InTiB [P-3m1, No. 164] by DFT-r2SCAN → volume 15 Å³/atom
Cd2P2Se6 [C2/c] by r²SCAN+rVV10 → calculated smallest valence-to-conduction band separation at the same k-point 1.54 eV
Nb5Hf11N16 [Cm, No. 8] by DFT-r2SCAN → heat of formation -1.7 eV per atom
ZrY2N3 [P-3m1, No. 164] by DFT-r2SCAN → incompressibility 200 GPa
tetragonal terbium digermanate by DFT-HSE06 (remark: 4f levels left out) → calculated band gap Eg 5.8 eV
Al9Ir3Sc2 [C2/c, No. 15] by DFT-r2SCAN → mass density 6.79 g/cc, decomposition energy (negative if stable) -69 meV per atom, cohesive energy of the solid 5.31 eV per atom, total DOS at the Fermi energy 0.33 per eV per atom
Nb11Pt2N10 [P3m1, No. 156] by DFT-r2SCAN → volume 12 Å³/atom
RhZn2TlSe4 [R-3m, No. 166] by DFT-r2SCAN → shear modulus 31 GPa, E-modulus 80 GPa
Mn2Si [P4/nmm, No. 129] by DFT-r2SCAN → volume 12 Å³/atom
AsS3(100) surface [I213, No. 199] by r²SCAN+rVV10 → surface energy per unit area 0.4 J m-2
LiMg3V3O7 [R3] by DFT-r2SCAN → Wulff shape flatness 1, elongation of the equilibrium morphology 1.01
CuSbTe(201) surface [Pnma, No. 62] by DFT-r2SCAN → surface energy per unit area 0.4 J m-2
Sc2BaTeSe2S [Cmcm, No. 63] by DFT-r2SCAN → volume 27 Å³/atom
Cu10Ni5C2 [P3m1, No. 156] by DFT-r2SCAN (remark: the magnetic order is undecided) → maximum local magnetic moment 0.82 μ_B, magnetization 0.19 T, spin polarization ratio at the Fermi energy (absolute value) 38 %, E(lowest non-FM order) − E(FM) 0.0 meV per magnetic atom
Ir2BaB2 [I4/mmm, No. 139] by r²SCAN+rVV10 → shear modulus 70 GPa, E-modulus 173 GPa
Mo8IrSc7O32 [P2, No. 3] by r²SCAN+U → shear modulus 67 GPa, E-modulus 180 GPa
InLiGeSe4 [I-4, No. 82] by r²SCAN+rVV10 → total magnetic moment per atom 0.0 μ_B/atom
SnHfBa2O6 [Fm-3m, No. 225] by DFT-HSE06 → calculated band gap Eg 5.9 eV
Sn2Zn2As3N [C2, No. 5] by DFT-HSE06 → calculated band gap Eg 0.3 eV
Al2MgLi2S5 [P21, No. 4] by DFT-r2SCAN → r2SCAN high-frequency relative permittivity 3.94
SnFeLiO4 [Pnma, No. 62] by r²SCAN+U → mass density 5.12 g/cc, decomposition energy (negative if stable) 73 meV per atom; vs experiment: density = 5.32 g/cm³ (ramsdellite, powder, high-temperature form)
Os2RuTe6 [Pbca, No. 61] by the study of doping limits (r²SCAN+rVV10, against HSE06's band edges) → p-type dopability limit above the valence band edge -0.07 eV, EC − EF at the n-type doping limit -1.22 eV
Sc2TeS [R-3m, No. 166] by DFT-r2SCAN → mass density 4.87 g/cc, cohesive energy of the solid 5.03 eV per atom, total DOS at the Fermi energy 0.389 per eV per atom
CsBS6 [Pmn21] by r²SCAN+rVV10 → calculated smallest valence-to-conduction band separation at the same k-point 2.37 eV
Au2Pt6LuNaB2(10-12) surface [P6/mmm, No. 191] by DFT-r2SCAN → work function φ 4.6 eV
Mg8SbP3N12 [Cm, No. 8] by DD-RSH-CAM → calculated electronic band gap from the dielectric-dependent range-separated hybrid DD-RSH-CAM 4.83 eV
NiAs-type baria [P63/mmc, No. 194] by DFT-r2SCAN → volume 21 Å³/atom
TiSi2 [Cmmm], (131) surface by DFT-r2SCAN → work function φ 4.5 eV; vs experiment: TiSi2 (Fddd): work function = 4 eV
AlPd2Li(301) surface [I4/mmm, No. 139] by r²SCAN+rVV10 → surface energy per unit area 1.7 J m-2
RhAsSe [P213] by DFT-HSE06 → calculated band gap Eg 1.5 eV
GaTaSc2C2 [P63/mmc, No. 194] by DFT-r2SCAN → mass density 6.91 g/cc, cohesive energy of the solid 6.42 eV per atom, total DOS at the Fermi energy 0.423 per eV per atom
AlGaIn2Sb4 [I-4, No. 82] by DFT-HSE06 → calculated band gap including spin-orbit coupling 0.62 eV, decomposition energy (negative if stable) 6 meV per atom